{"compound": "polar Pca2₁ ZrO2 with cation-site Ta and anion-site N fractions of 6.25% and 3.12% respectively", "system": "all stresses relaxed to zero, one SQS model Zr30Ta2O62N2, homogeneous (not domain-wall) switching with polar and spacer layers swapped", "method": "r2SCAN+rVV10", "remark": "the band's highest image may be no saddle; another path to the same state is lower", "saddle-point volume per cation site [Å³]": 36.50, "theoretical band gap Eg (at the transition state) [eV]": 4.24}
{"compound": "clean GaAs(110)", "system": "C atom (bonded to H, O and 2 C) of intact adsorbed AlMe2(OiPr), surface concentration Γ = 0.74 nm⁻²", "method": "r2SCAN on r2SCAN+rVV10 geometries", "atoms-in-molecules (AIM) charge on C in the ground state [e]": 0.44, "Bader charge of C with the core hole (hole charge included) [e]": -0.62, "gain in QTAIM electron population of the adsorbate due to the core hole (exaggerates the charge transfer)": 0.19}